According to r2SCAN+D4, sulfur-site selenium (Se_S) (site 1 of 3) in silver tetrathioarsenate (Pmn2_1, No. 31) (substitution level 1/16) has a substitution energy E_sub of 0.2 eV.
According to AM05, NiCu8(001) surface (I4/mmm, No. 139) (slab thickness = 7.1 Å) has a work function of 4.4 eV.
At the HSE06 level, TaNiSi(10-10) surface (P-62m, No. 189) (slab thickness = 10.6 Å) shows a computed E_gap of 0.0 eV.
According to PET-OMat-S (machine-learned potential), CrIn2Se2S2 (Imma, No. 74) has a transverse elastic wave velocity in the polycrystal of 1.954 km s⁻¹ and a θD from the mean sound velocity of 225.8 K.
At the PBEsol+SOC level, vanadium-site scandium (Sc_V) in magnesium metavanadate (C2/m, No. 12) (substitution level 1/6) (remark: doubtful: the run may have ended in a false, metastable or unconverged electronic or spin state) shows a cell spin magnetic moment of 0.353 μB and a largest atomic spin magnetic moment of 0.327 μB.
At the PET-OMAD-S (machine-learned potential) level, ScPt2Zn (P6_3/mmc, No. 194) shows a lowest optical phonon frequency at Γ (imaginary shown as negative) of 54.88 cm⁻¹.
According to r2SCAN, Zr4V3Fe3W2 (R-3m) has a computed E_gap of 0.0 eV.
According to PBEsol, a neutral zirconium-site vacancy (V_Zr) (next to 12 Mn and 4 Zr) in Zr3Mn8Ga (P3m1, No. 156) (36-atom supercell) (remark: doubtful) has an electronic DOS in a window of about ±0.4 eV centered on the Fermi energy of 1.190 states/eV per atom, a spin polarization ratio near the Fermi energy of 2.24 %, a cell spin magnetic moment of 1.239 μB and a largest atomic spin magnetic moment of 0.894 μB.
At the PET-OMat-S+D3(BJ) (machine-learned potential) level, neutral antimony on the tellurium site (Sb_Te) (site 5 of 9) in InSb5Te9 (P1, No. 1) (relative to the pure elements, supercell of 30 atoms) shows a formation energy E_f of 0.6 eV.
According to rVV10, sulfur-site nickel (Ni_S) (site 3 of 3) in hafnium trisulphide (P2_1/m, No. 11) (dopant: Ni, 8.33%) has a lattice parameter a of 5.131 angstrom, a cell length b of 3.619 angstrom, a c lattice constant of 9.035 angstrom, a mean dopant–neighbour distance over the 4 closest atoms of 2.699 angstrom and a ΔV_atom/V_atom of -0.938 %.
According to RS-DDH, a neutral rubidium-site vacancy (V_Rb) (next to 1 Au and 5 Br) in Rb4AuBr3 (Cmmm, No. 65) (32-atom supercell) has a computed largest energy gap near the Fermi level of 3.588 eV, a computed energy of the lowest unoccupied state relative to the highest occupied state of 1.080 eV, a cell spin magnetic moment of 1 μB and a largest atomic spin magnetic moment of 0.518 μB.
At the HSE06 level, titanium-site vanadium (12-fold site) in Ti3B2 (P4/mbm, No. 127) (substitution level 1/18) shows a substitution energy E_sub of -0.4 eV.
According to PBEsol, Al4GaSb3Se3 (Pmm2, No. 25) has a computed E_gap of 0.5 eV.
At the LDA level, Rh2CoAl4 (P4/mmm, No. 123) shows an electronic DOS in a window of about ±0.4 eV centered on the Fermi energy of 0.475 states/eV per atom.
At the BEEF-vdW level, La2Pd4ZnHg3 (C222, No. 21) shows a computed E_gap of 0.0 eV.
According to PBEsol, Rb2GeBr2I2(100) surface (I4/mmm, No. 139) (slab thickness = 13.6 Å) has an electron affinity of 3.6 eV.